DFT results

According to r2SCAN+rVV10, C6H13CdNO9 (#4) has a closest H–O contact distance of 0.98 Å, a closest N–H contact distance of 1.02 Å, a closest H–C contact distance of 1.09 Å, a closest C–O contact distance of 1.25 Å and a closest Cd–O contact distance of 2.27 Å.
At the DFT-r2SCAN level, Sn3PtLa2 (#25) shows a closest Pt–Sn contact distance of 2.62 Å, a Sn–Sn nearest-neighbor distance of 2.81 Å, a closest La–Pt contact distance of 3.22 Å and a closest La–Sn contact distance of 3.31 Å.
According to DFT-r2SCAN, BiRh2La2 (#127) has a Rh–Rh nearest-neighbor distance of 2.89 Å, a closest La–Rh contact distance of 2.91 Å and a closest Rh–Bi contact distance of 3.05 Å.
According to DFT-r2SCAN, Pt6MnHf (#123) has a closest Mn–Pt contact distance of 2.78 Å, a Pt–Pt nearest-neighbor distance of 2.78 Å and a closest Hf–Pt contact distance of 2.81 Å.
According to DFT-r2SCAN, morinite (NaCa2Al2(PO4)2(OH)F4·2H2O) has a closest H–O contact distance of 0.98 Å, a closest P–O contact distance of 1.52 Å, a closest Al–F contact distance of 1.79 Å, a closest Na–F contact distance of 2.16 Å and a closest Ca–F contact distance of 2.27 Å.
According to DFT-r2SCAN, Mg2CaSr8 (#12) has a closest Sr–Mg contact distance of 3.55 Å and a closest Sr–Ca contact distance of 3.90 Å.
At the DFT-r2SCAN level, Zn5ScCa4 (#123) shows a Zn–Zn nearest-neighbor distance of 2.86 Å, a closest Sc–Zn contact distance of 2.90 Å and a closest Ca–Zn contact distance of 3.13 Å.
According to DFT-r2SCAN, AlPt3Sr2Si4 (#115) has a closest Pt–Si contact distance of 2.44 Å, a closest Al–Si contact distance of 2.57 Å and a closest Sr–Si contact distance of 3.21 Å.
According to DFT-r2SCAN, ScHfZrRh (P4mm) has a closest Hf–Rh contact distance of 2.80 Å, a closest Sc–Rh contact distance of 2.80 Å and a closest Hf–Zr contact distance of 3.10 Å.
At the r2SCAN+rVV10 level, SrHfBr6 (C2/m) shows a closest Hf–Br contact distance of 2.59 Å and a closest Sr–Br contact distance of 3.02 Å.
At the DFT-r2SCAN level, LaCu5Ga7 (Imm2) shows a closest Cu–Ga contact distance of 2.51 Å, a Cu–Cu nearest-neighbor distance of 2.57 Å, a Ga–Ga nearest-neighbor distance of 2.59 Å and a closest La–Ga contact distance of 3.03 Å.
According to DFT-r2SCAN, In2Sr6P (#14) has a closest Sr–P contact distance of 2.91 Å and a closest Sr–In contact distance of 3.58 Å.
At the r2SCAN+U level, RbNaPuF6 (P-31c) shows a closest Pu–F contact distance of 2.16 Å, a closest Na–F contact distance of 2.31 Å and a closest Rb–F contact distance of 2.83 Å.
According to DFT-r2SCAN, MnCu4Si2S7 (#5) has a closest Si–S contact distance of 2.11 Å, a closest Cu–S contact distance of 2.28 Å and a closest Mn–S contact distance of 2.41 Å.
At the r2SCAN+rVV10 level, BeH2Br2 (#15) shows a H–H nearest-neighbor distance of 0.74 Å and a closest Be–Br contact distance of 2.21 Å.
At the DFT-r2SCAN level, Eu2P3O10 (#8) shows a closest P–O contact distance of 1.49 Å and a closest Eu–O contact distance of 2.46 Å.